Computed values

When Cd2Zn2S3Se (P3m1) is calculated with GGA-PBEsol, the bulk modulus B0 is 64 GPa.